Simulation summary

Within r2SCAN meta-GGA, PdMgSm in P-62m is found to have a ρ(300 K) of 62.0 μΩ·cm. Within DFT (PBEsol), Mn2TaB4 in Immm is found to have a ρ(300 K) of 12.0 μΩ·cm. ordered Hf0.5Ti0.5B2 in P6/mmm was studied in r2SCAN meta-GGA, where its ρ(300 K) equals 5.9 μΩ·cm. Ta2CrB2 in P4/mbm was studied in r2SCAN meta-GGA, where its ρ(300 K) equals 35.0 μΩ·cm. Within r2SCAN meta-GGA, Al9NiCa in P6_3/mmc is found to have a ρ(300 K) of 16.0 μΩ·cm. CaGa2Al2 in I4/mmm was studied in r2SCAN meta-GGA, where its ρ(300 K) equals 24.0 μΩ·cm. Experiment gives W (Im-3m) a resistivity of 5.3 μΩ cm. bcc tungsten was studied in PBEsol + SOC, where its ρ(300 K) equals 5.4 μΩ·cm. Within r2SCAN meta-GGA, V7Si in I4/mmm is found to have a ρ(300 K) of 85.0 μΩ·cm. Within PBEsol + SOC, thorium monosilicide in Pnma is found to have a ρ(300 K) of 75.0 μΩ·cm. Within r2SCAN meta-GGA, CuBa in P6_3/mmc is found to have a ρ(300 K) of 32.0 μΩ·cm. Cu2ThSi2 in I4/mmm was studied in PBEsol + SOC, where its ρ(300 K) equals 22.0 μΩ·cm. TlPdLa in P-62m was studied in PBEsol + SOC, where its ρ(300 K) equals 80.0 μΩ·cm.